| Crystal | Functional | Remark | Static relative permittivity |
|---|---|---|---|
| amorphous Hf36Nb29Y29Si6 oxide | r²SCAN | a learned potential made the glass | 19.7 |
| amorphous As0.35Sb0.25S0.24Se0.16 | r²SCAN | a learned potential made the glass | 18.4 |
| amorphous Si0.37Ge0.33Te0.3 | r²SCAN | a learned potential made the glass | 16.5 |
| amorphous Al0.65B0.35O1.5 | r²SCAN | a learned potential made the glass | 6.78 |
| amorphous silicon aluminum barium oxynitride (Al/(Si+Al+Ba) = 0.22, Ba/(Si+Al+Ba) = 0.16, N/(N+O) = 0.52) | r²SCAN | a learned potential made the glass | 8.89 |
| amorphous Hf0.71Y0.22Al0.07O1.86 | r²SCAN | a learned potential made the glass | 18.1 |
| amorphous Al40Sn31Zn29 oxide | r²SCAN | a learned potential made the glass | 11.2 |
| amorphous Al40Si25P20Ti15 oxide | r²SCAN | a learned potential made the glass | 5.89 |